Calculated properties

Task: estimate the HSE12s result for AsFe2NSr(100) surface (Cmcm) (5.8 Å thick layer).
Answer: magnetic moment 1.3 μB per atom

Task: estimate the PBEsol result for the (010) surface of Sc3Mn2PdGe3 (Amm2) (11.3 Å film) (remark: not the ground state).
Answer: magnetic moment 0.7 μB per atom

Task: estimate the r2SCAN result for Cs2K2O4Os (C2/m).
Answer: magnetic moment 0.2 μB per atom

Q: What does r2SCAN give for a film with its surfaces parallel to the (111) planes of molybdenum(IV) oxide (MoO2) (~8 Å thick, outermost O replaced by Se)?
A: The magnetic moment is 0.2 μB per atom.

Q: What does rVV10 give for a sheet of Li2IrCl6 (R-3) (2 layers)?
A: The magnetic moment is 0.1 μB per atom.

Q: What does rVV10 give for MnS4Ti (P2/m)?
A: The magnetic moment is 0.5 μB per atom.

Task: estimate the HSE12s result for the (100) surface of Co2Pt2Ni3 (C2/m) (4.0 Å film).
Answer: magnetic moment 1.3 μB per atom

Task: estimate the r2SCAN result for MnRh2Ti(110) surface (P4/mmm) (8.7 Å thick layer).
Answer: magnetic moment 1.1 μB per atom

Task: estimate the HISS result for a film with its surfaces parallel to the (001) planes of GaMnSn (thickness t ≈ 12 Å).
Answer: magnetic moment 1.2 μB per atom

Task: estimate the r²SCAN+SOC result for As2Ba2Mn3O2(100) surface (I4/mmm) (3.9 Å thick layer) (remark: not the ground state).
Answer: magnetic moment 1.4 μB per atom

Task: estimate the r2SCAN result for Cs2UI5Br (I4mm).
Answer: magnetic moment 0.2 μB per atom

Task: estimate the AM05 result for a film with its surfaces parallel to the (110) planes of Al5Cu4Rh (~9 Å thick ({310} of the parent cubic lattice), outermost Cu replaced by Co) (remark: doubtful).
Answer: magnetic moment 0.0 μB per atom

Q: What does LDA give for a (100)-oriented surface of lanthanum cobalt phosphide oxide (LaCoPO) (P4/nmm) (5.8 Å thick layer)?
A: The magnetic moment is 0.0 μB per atom.

Q: What does PBEsol give for Ca2O6RhRu (C2/m)?
A: The magnetic moment is 0.0 μB per atom.

Task: estimate the r2SCAN result for CrFe2Rh(100) surface (I4/mmm) (7.2 Å thick layer) (remark: doubtful).
Answer: magnetic moment 1.8 μB per atom

Q: What does r²SCAN+D3(BJ) give for a sheet of HfVSe3Te (Cm) (1 layer)?
A: The magnetic moment is 0.2 μB per atom.

Task: estimate the HSEsol result for Fe6Ge2Si(10-10) surface (P-62m) (22.3 Å thick layer).
Answer: magnetic moment 1.6 μB per atom

Task: estimate the HSE06 result for Ag2Gd (I4/mmm).
Answer: magnetic moment 2.4 μB per atom

Task: estimate the HSE06 result for Co2Cu5(001) surface (C2/m) (7.6 Å thick layer).
Answer: magnetic moment 0.6 μB per atom

Task: estimate the r²SCAN+rVV10 result for CoIr8Rh2(001) surface (C2/m) (11.6 Å thick layer).
Answer: magnetic moment 0.4 μB per atom

Task: estimate the r2SCAN result for CCoCr2Y (P4/mmm) (remark: doubtful: the cell isn't fully relaxed).
Answer: magnetic moment 1.2 μB per atom

Task: estimate the r2SCAN result for Co4Ni3Pt (R3m).
Answer: magnetic moment 1.2 μB per atom

Q: What does PBEsol give for FePdRh(110) surface (P4/nmm) (3.8 Å thick layer) (remark: doubtful)?
A: The magnetic moment is 1.4 μB per atom.

Q: What does PBEsol give for the (110) surface of Zr3Fe (P4/mmm) (4.5 Å film) (remark: doubtful)?
A: The magnetic moment is 0.1 μB per atom.